Simulation summary

| formula | symmetry | system | functional | remark | EA [eV] |
|---|---|---|---|---|---|
| HgGa4As4S (11-20) | #160 | top layer HgGa4As4S, then HgGa4As4S, from the bulk band edges | r2SCAN | - | 4.55 |
| CaAl2O4 (monocalcium aluminate) | #11 | (001) face, top layer Ca, then 2 O, from the bulk band edges | HSE06 | - | -3.17 |
| Ba2HoInSe5 | Cmc21 | (010) surface, ending in Se over InSe, from the bulk band edges | r²SCAN+rVV10 | 4f levels left out | 4.42 |
| Ca2RuO4 (dicalcium ruthenate) | #61 | (010) face, top layer O, then Ca, from the bulk band edges | r2SCAN | - | 3.82 |